First-principles data

| compound | system | functional | remark | result |
|---|---|---|---|---|
| Si0.5Ge0.5/Si(111) heterojunction with Sn on an interfacial Ge or Si site | impurity sheet density 1.95×10¹⁴ cm⁻² | r²SCAN | the alloy is an ordered stand-in | segregation energy (from the interior of Si) -0.04 eV; segregation energy (from the interior of Si0.5Ge0.5) -0.04 eV; partition energy (inside Si0.5Ge0.5 less inside Si) 0.01 eV; shift of the band offsets (Si0.5Ge0.5 less Si) 0.00 eV |
| Pt segregated on the Ti site at the C49-TiSi2(010)/Si(001) contact interface | impurity sheet density 0.84×10¹⁴ cm⁻² | r²SCAN | another sort of site lies lower; the contact is strongly strained; an idealized interface; this method failed its lab check | segregation energy (from the interior of C49-TiSi2) -2.57 eV |
| In incorporated on Ge or Si sites at the boundary between the Ge layer and the underlying Si(001) | impurity sheet density 0.84×10¹⁴ cm⁻² | r²SCAN | - | segregation energy (from the interior of Si) -0.44 eV; segregation energy (from the interior of Ge) 0.10 eV |
| Sn_Si substitutional impurity at the Ti5Si3(0001)∥Si(111) interface | impurity sheet density 1.95×10¹⁴ cm⁻² | HSE | another sort of site lies lower; the contact is strongly strained; a lone dopant may differ; an idealized interface; the same calculation in r2SCAN failed its lab check | segregation energy (from the interior of Si) -0.72 eV; segregation energy (from the interior of Ti5Si3) -1.03 eV; partition energy (inside Ti5Si3 less inside Si) 0.32 eV |
| Se substituting for Ge at the interface between GaAs and the Ge(110) substrate | impurity sheet density 1.46×10¹⁴ cm⁻² | HSE | - | segregation energy (from the interior of Ge) -0.43 eV; shift of the band offsets (GaAs less Ge) 0.41 eV |
| N_Si substitutional impurity at the MoSi2(110)∥Si(111) interface | impurity sheet density 1.95×10¹⁴ cm⁻² | r²SCAN | another sort of site lies lower; the contact is strongly strained; an idealized interface; this method failed its lab check | segregation energy (from the interior of Si) -1.59 eV; segregation energy (from the interior of MoSi2) -3.32 eV; partition energy (inside MoSi2 less inside Si) 1.73 eV |
| In0.5Al0.5As on InP(001) with F incorporated interstitially at the interface | impurity sheet density 0.72×10¹⁴ cm⁻² | r²SCAN | - | segregation energy (from the interior of InP) -0.48 eV; segregation energy (from the interior of In0.5Al0.5As) 0.01 eV |
| chlorine interstitial defect at the interface formed by GeO2 on the (001) face of germanium | impurity sheet density 1.55×10¹⁴ cm⁻² | HSE | another sort of site lies lower; a nearly equal site gives another shift; an idealized interface; this method failed its lab check | segregation energy (from the interior of Ge) -1.76 eV |
| Si0.75Ge0.25/Si(001) heterojunction with Mg on an interfacial Ge or Si site | impurity sheet density 0.84×10¹⁴ cm⁻² | r²SCAN | the alloy is an ordered stand-in | segregation energy (from the interior of Si) -0.26 eV; segregation energy (from the interior of Si0.75Ge0.25) 0.06 eV |
| Pt(001)/GaN(0001) interface with Mg on the Ga site | impurity sheet density 1.42×10¹⁴ cm⁻² | HSE | the reference site may not be converged; a lone dopant may differ; an idealized interface; the same calculation in r2SCAN failed its lab check on Si and Ge | segregation energy (from the interior of GaN) -0.96 eV |
| Ti substituting for Ni at the type-B NiSi2(111)/Si(111) interface | impurity sheet density 0.49×10¹⁴ cm⁻² | r²SCAN | another sort of site lies lower; an idealized interface; this method failed its lab check | segregation energy (from the interior of NiSi2) -0.17 eV; shift of the electron barrier (doped less clean) -0.14 eV |
| As_Si substitutional impurity at the PtSi(001)∥Si(001) interface | impurity sheet density 0.84×10¹⁴ cm⁻² | HSE | a nearly equal site gives another shift; the reference site may not be converged; an idealized interface; the same calculation in r2SCAN failed its lab check | segregation energy (from the interior of Si) -0.93 eV; segregation energy (from the interior of PtSi) -1.89 eV; partition energy (inside PtSi less inside Si) 0.96 eV |
| substitutional O on the C site at the TiC(111)/4H-SiC(000-1) interface | impurity sheet density 0.76×10¹⁴ cm⁻² | r²SCAN | an idealized interface; this method failed its lab check on Si and Ge | segregation energy (from the interior of 4H-SiC) -3.77 eV; segregation energy (from the interior of TiC) 1.38 eV; shift of the electron barrier (doped less clean) 0.00 eV |
| Si in place of In at the interface of Au(001) on InP(001) | 1.43×10¹⁴ per cm² | r²SCAN | a nearly equal site gives another shift; the reference site may not be converged; an idealized interface; this method failed its lab check on Si and Ge | segregation energy (from the interior of InP) -0.65 eV |
| Er3Si5(11-21)/Si(001) interface with Pt substituted for Er | impurity sheet density 1.69×10¹⁴ cm⁻² | HSE | another sort of site lies lower; an idealized interface; the same calculation in r2SCAN failed its lab check | segregation energy (from the interior of Er3Si5) -0.48 eV |
| In_Si substitutional impurity at the NiSi(101)∥Si(111) interface | impurity sheet density 0.97×10¹⁴ cm⁻² | r²SCAN | an idealized interface; this method failed its lab check | segregation energy (from the interior of Si) -1.49 eV; segregation energy (from the interior of NiSi) -1.14 eV; shift of the electron barrier (doped less clean) 0.06 eV |